c-BN, boron-on-nitrogen antisite defect, charge +3, spin 1/2, about C1 symmetry, nucleus: B with 4 N at 1.54 to 1.55 Å, 3.53 Å from the atom with the most spin by DD-PBE0 on HSE06 geometries (remark: this charge is never the stable one) -> isotropic hyperfine parameter a for ¹¹B 16.8 MHz, b(¹¹B) (A∥ = a + 2b) 4.10 MHz, C_Q(¹¹B) 0.65 MHz, site spin magnetisation (Voronoi-cell integration) 0.029 electrons
zincblende GaAs [F-43m, no. 216], complex formed by boron substituting for gallium and the hydrogen interstitial, charge 0, spin 1/2, about C3v symmetry, nucleus: B with 1 H at 1.23 Å and 3 As at 2.12 Å, part of the defect, 3.25 Å from the atom with the most spin by DD-PBE0 on HSE06 geometries -> isotropic hyperfine parameter a for ¹¹B 91.4 MHz, b(¹¹B) (A∥ = a + 2b) 11.1 MHz, C_Q(¹¹B) -1.31 MHz, site spin magnetisation (Voronoi-cell integration) 0.108 electrons
wurtzite AlN [P63mc], B on Al's site next to interstitial H, charge 0, spin 1/2, about Cs symmetry, nucleus: B with 3 N at 1.60 Å and 2 Al at 2.45 to 2.46 Å, part of the defect and with the most spin by DD-PBE0 on HSE06 geometries (remark: this charge is never the stable one) -> isotropic hyperfine parameter a for ¹¹B 121 MHz, b(¹¹B) (A∥ = a + 2b) 35.9 MHz, C_Q(¹¹B) -0.27 MHz, site spin magnetisation (Voronoi-cell integration) 0.491 electrons
rocksalt MgO, complex formed by boron substituting for magnesium and nitrogen substituting for oxygen, charge +1, spin 1/2, about Cs symmetry, nucleus: B with 2 O at 1.41 Å, 1 N at 1.44 Å and 3 Mg at 2.43 to 2.47 Å, part of the defect, 1.44 Å from the atom with the most spin by HSE06 hybrid DFT (remark: this charge is never the stable one; in a test radical the isotropic part was over 25% off the all-electron value) -> isotropic hyperfine parameter a for ¹¹B -29.2 MHz, b(¹¹B) (A∥ = a + 2b) 3.97 MHz
tetragonal HfSiO4 [I4_1/amd, no. 141], complex formed by boron substituting for silicon and a silicon-on-hafnium antisite defect, charge 0, spin 1/2, about C1 symmetry, nucleus: B with 3 O at 1.38 to 1.39 Å, part of the defect, 3.07 Å from the atom with the most spin by PBEsol on HSE06 geometries (remark: a lower, rearranged state exists) -> isotropic hyperfine parameter a for ¹¹B -0.09 MHz, b(¹¹B) (A∥ = a + 2b) 0.62 MHz, C_Q(¹¹B) 3.12 MHz, site spin magnetisation (Voronoi-cell integration) 0.001 electrons
quartz (SiO2) [P3_221, no. 154], complex formed by boron substituting for silicon and the lithium interstitial, charge +1, spin 1/2, about C1 symmetry, nucleus: B with 3 O at 1.35 to 1.41 Å, part of the defect, 2.49 Å from the atom with the most spin by DD-PBE0 on HSE06 geometries -> isotropic hyperfine parameter a for ¹¹B -0.19 MHz, b(¹¹B) (A∥ = a + 2b) 1.33 MHz, C_Q(¹¹B) 3.68 MHz, site spin magnetisation (Voronoi-cell integration) -0.002 electrons
4H-SiC, complex formed by boron substituting for carbon and phosphorus substituting for carbon, 4H polytype, charge +1, spin 1/2, on the quasi-cubic site of C and the quasi-cubic site of C, about C1 symmetry, nucleus: B with 4 Si at 1.93 to 2.01 Å, part of the defect and with the most spin by r2SCAN on HSE06 geometries (remark: in a test radical the isotropic part was over 25% off the all-electron value) -> isotropic hyperfine parameter a for ¹¹B 33.4 MHz, b(¹¹B) (A∥ = a + 2b) 21.8 MHz